Computed values

adsorbate-free (111) surface of CoSi$_{2}$ with Si/Co/Si as its top three atomic layers, surface Co atom (bonded to 7 Si, and to Si of the adsorbate; 0.4 Å below the adsorbate-free surface's top heavy atom) beside reacted SiHMe3 (split into C3H9Si (on Co) and H (on Co and Si)), surface concentration Γ = 0.91 nm⁻²; r2SCAN ΔSCF on r2SCAN+rVV10 geometries (remark: its lab check passed, but had no case like this; its calibration, in a metal, may not carry over; other products may be lower); binding energy of the Co 2p3/2 photoemission line (zero at the Fermi level, calibrated using one measured line): 778.51 eV
clean (100)-oriented TiN surface, reaction RuO4 → RuO3* + O* at a full inhibitor layer of trimethoxy(phenyl)silane (bound by SiPh(OMe)3 → SiC8H11O2* + CH3O*; 1.1 per nm²), less one molecule per cell,, A = 1.78 nm² per cell; rev-vdW-DF2//r2SCAN+rVV10 (remark: not checked against measurements; other bonds change too); reaction energy to the adsorbed products, relative to the separated reactants: -7.83 eV
carbon-depositing step CH$_{2}$C(C)CHC* → CH$_{2}$CCHC* + C* on the (0001) face of ruthenium; RPBE//rev-vdW-DF2; activation energy (E$_{a}$) relative to the adsorbed reactant state: 1.54 eV
amorphous HfO$_{2}$ with 6.7 OH per 100 Å² of surface, tetrakis(tert-butoxo)hafnium adsorbed on a full inhibitor layer of butanethiol (bound by BuSH + OH* → C4H9S* + H2O; 3.3 per nm²), surface cell area 1.19 nm², p = 10 Pa; transition-state theory on rev-vdW-DF2//r2SCAN+rVV10 (remark: not checked against measurements; crowded by its periodic images; one patch of a glass that a learned potential made; with estimated vibrations); base-10 logarithm of the equilibrium fractional coverage of the intact adsorbate at 250 °C, without reactions: -8.8
C2/m CuAl(010) / 4 atomic planes of hcp Ru(0001) / C2/m CuAl(010) junction, bottom/middle/top, surface cell ratio 1:11:1, ε$_{max}$ = 3.5%, in-plane rotation of close-packed rows between adjacent crystals 5° (lower interface), 5° (upper interface); LAK + Landauer transport (remark: the same calculation in r2SCAN missed its lab check on sharp joins of pure metals; an idealized interface); area-specific resistance: 3.63 fΩ m²; average electron reflection coefficient: 69.3 %; G/A (Landauer): 0.1910 ×10¹⁵ S/m²
beta-N$_{4}$Si$_{3}$ (space group No. 176), Ta interstitial, charge +2, spin 3/2, about S6 symmetry, nucleus: N with 3 Si at 1.70 to 1.74 Å, 4.47 Å from the atom with the most spin, mean of 6 alike; HSE06; a$_{iso}$(¹⁴N): 0.58 MHz; dipolar hyperfine coupling T of ¹⁴N (A∥ = A$_{iso}$ + 2T): 0.12 MHz; ¹⁴N nuclear quadrupole coupling constant: -2.40 MHz; quadrupole asymmetry parameter: 0.05; net spin within the atom's Voronoi cell: 0.004 electrons; s-projected spin magnetization within the atom's PAW sphere: 0.001 electrons
4H-SiC (space group P63mc), interstitial N next to interstitial O, 4H polytype, charge 0, spin 1/2, about Cs symmetry; r2SCAN on HSE06 geometries (remark: this charge is never the stable one); N↑ − N↓ summed over all C atoms: 0.39 electrons; N↑ − N↓ summed over all N atoms: 0.34 electrons; N↑ − N↓ summed over all O atoms: 0.08 electrons; N↑ − N↓ summed over all Si atoms: 0.19 electrons
uncovered AlN (10$\bar{1}$0) crystal face, etch step CHF3(g) → CF2 (near the surface, with no covalent bond to it) + F (on 1 Al) + H (on 1 N) (CHF3 breaking its C-F bond), simulation cell of 0.93 nm²; r2SCAN+rVV10; fluorine–carbon separation in the transition state for the bond that breaks: 1.74 Å; lower bound on the wavenumber of the unstable (imaginary) mode at the TS: 870 cm-1
Pt(MeCp)Me3 adsorbed on bare Cu(111), undissociated, 1.14 molecules/nm²; r2SCAN+rVV10 (remark: this method missed its lab check); E$_{ads}$ (negative for stable adsorption): -0.94 eV
gaseous CClBrI2, name: bromochlorodiiodomethane; PBE0-D3(BJ)//ωB97X-D3(BJ) (remark: not checked against measurements); adiabatic ionization potential with rearrangement of the cation: 8.97 eV; vertical electron affinity: 1.29 eV; adiabatic electron affinity (EA_a): 1.98 eV; vertical detachment energy (VDE) of the anion: 2.78 eV
C$_{5}$Cl$_{2}$La$_{4}$ (space group No. 12), r2SCAN-relaxed structure, b < c < a; HSE06 + Boltzmann transport with a constant mean free path (remark: the same calculation in r2SCAN missed its lab check); orientationally averaged weak-field ordinary Hall coefficient at 295 K: -4.71 ×10⁻¹⁰ m³/C
[1$\bar{1}$0](118) symmetric tilt grain boundary in C11b-type WSi$_{2}$; PBEsol (remark: not checked against measurements); interfacial energy of the grain boundary: 2.252 J/m²
ScGe (space group Cmcm); r2SCAN with spin–orbit coupling (remark: not checked against measurements); Fermi surface area (both spin channels included): 19.2 Å⁻²; average Fermi velocity: 5.13 ×10⁵ m/s; Fermi-level DOS per atom: 0.471 states/(eV atom)
single ruthenium atom on the (100) face of gold; transition-state theory on PBEsol with r2SCAN+rVV10's prefactor (remark: the same calculation in r2SCAN+rVV10 missed its lab check on barriers; the adatom is metastable, as it's lower once it enters or rearranges the surface); single-path hopping rate in the most favourable direction at 25 °C: 1.3e-11 s⁻¹; single-path hopping rate in the most favourable direction at 100 °C: 6.8e-07 s⁻¹; single-path hopping rate in the most favourable direction at 250 °C: 0.17 s⁻¹; single-path hopping rate in the most favourable direction at 400 °C: 170 s⁻¹
silicon dangling bond with two N neighbors and one O neighbor, near the interface between Si(001) and Si$_{2}$N$_{2}$O, 3.5 Å into the amorphous Si2N2O from interface 1, total charge 0, reaction: Si• + HF → Si-F + H; RPBE + transition-state theory with a kT/h prefactor (remark: one path at one site in one model; the released atom ends up bonded, not free; an end point may not be fully relaxed; not checked against measurements); log10 k$_{f}$ (k$_{f}$ in s⁻¹, ZPE-corrected) at 125 °C: 3.9; log10 k$_{f}$ (k$_{f}$ in s⁻¹, ZPE-corrected) at 400 °C: 7.8; common logarithm of the zero-point-corrected back-reaction rate in s⁻¹ at 125 °C: -4.8; common logarithm of the zero-point-corrected back-reaction rate in s⁻¹ at 400 °C: 2.6
vacant O site near the boundary between non-crystalline HfO$_{2}$ and non-crystalline InGaZnO$_{4}$, interface 1, depth 6.4 Å into a-InGaZnO$_{4}$, CN(Ga) = 1, CN(In) = 2, CN(Zn) = 1, Fermi energy at the a-InGaZnO$_{4}$ VBM, molecular O$_{2}$ as reference; HISS (remark: one site in one model; not checked against measurements); defect formation energy in charge state +1: 2.02 eV; defect formation energy in charge state 0: 4.59 eV
amorphous InGaZnO4 of low density (4.75 g/cm³), O atom (neighbours Zn at 1.80 Å (which has 3 O), Zn at 1.84 Å (3 O), In at 2.13 Å (6 O); 3.55 Å from the defect) at an O vacancy holding one H (charge +1; as H on metal; the missing O was bonded to 2 In and 1 Zn; nearest metals In at 1.7 Å, In at 2.4 Å, Ga at 3.1 Å, Zn at 3.3 Å and In at 3.6 Å); LAK on r2SCAN geometries (remark: such values missed their lab check; a learned potential made the glass); ¹⁷O quadrupole coupling constant (C_Q): 3.61 MHz; η (EFG): 0.60
antipolar o-Hf$_{0.5}$Zr$_{0.5}$O$_{2}$ (Pbca) with Sn substituted at 37.5% of the cation sites, fully relaxed Sn$_{12}$Hf$_{10}$Zr$_{10}$O$_{64}$ supercell, one special quasi-random structure; r2SCAN+rVV10; effective coordination number of O: 3.5; mean bond length at O sites: 2.135 Å
isolated neutral O–Zr diatomic system, most stable electronic state found, E = 0 for the dissociated atoms; scalar-relativistic r2SCAN (remark: not checked against measurements; r2SCAN's free Zr atom has a configuration that isn't the lowest in CCSD(T)); V(r = 1.4 Å): -3.955 eV; V(r = 1.5 Å): -6.345 eV
aqueous conversion of [Cu(C3H4N2)(H2O)2]⁺ (distorted T-shaped, singlet, ligand bound by 1 ring N, protonated at ring N) to [Cu(C3H4N2)(H2O)]⁺ (linear, singlet, ligand bound by 1 ring N, protonated at ring N), balanced by liquid water; ligand, in any protonation state: imidazole; r2SCAN-D4/SMD//B3LYP-D4 with no outer waters (remark: not checked against measurements); standard Gibbs energy change (ΔG°, 25 °C): -0.1 kJ/mol
N DB with two Si back bonds near the Si$_{3}$N$_{4}$/(001) Si interface, 0.0 Å into the Si from interface 2, total charge 0, reaction: N• + H2 → N-H + H; r²SCAN (remark: one path at one site in one model; the released atom ends up bonded, not free; the reactants have a lower arrangement; only H's modes are counted, with one too many at the saddle; not checked against measurements); ΔZPE of the forward barrier for H: -0.043 eV; ZPE correction to the forward barrier (D): -0.030 eV; zero-point vibrational energy correction to the reverse activation barrier, ordinary hydrogen (¹H): -0.091 eV; change in reverse barrier height due to zero-point energy, D case: -0.065 eV; ΔE$_{ZPE}$ (reaction, H): 0.048 eV; difference in zero-point energy between products and reactants, with deuterium: 0.034 eV
Ir(211): cyclo[CH$_{2}$CH$_{2}$CH$_{2}$CH$_{2}$CH$_{2}$CH$_{2}$]* → cyclo[CH$_{2}$CH$_{2}$CH$_{2}$CH$_{2}$CH$_{2}$CH]* + H*; r2SCAN+rVV10//rev-vdW-DF2 (remark: the same calculation in rev-vdW-DF2 missed its lab check); activation energy (E$_{a}$) relative to the adsorbed reactant state: 0.25 eV; E$_{TS}$ − E(gas-phase reactant): -0.80 eV
N on O's site in amorphous In-Zn oxide (In:Zn = 1:5), at an O site originally bonded to Zn at 1.95 Å, Zn at 1.96 Å, Zn at 1.96 Å, Zn at 2.01 Å; r²SCAN (remark: a learned potential made the glass; not checked against measurements, and a related check on crystals missed; a single hole may be bound too weakly; one site in one model); effective Hubbard correlation energy U of the defect: 0.29 eV
a-InGaZnO (In:Ga:Zn = 1:1:4), O atom (bonded to 1 In and 3 Zn; 3.22 Å from the defect) at an O vacancy (charge +2; the missing O was bonded to 1 In and 3 Zn; nearest metals In at 1.6 Å, Zn at 2.5 Å, Zn at 2.5 Å, Zn at 2.7 Å and Ga at 3.0 Å); HSE06 on r2SCAN geometries (remark: such values missed their lab check; a learned potential made the glass); ¹⁷O quadrupole coupling constant (C_Q): -2.62 MHz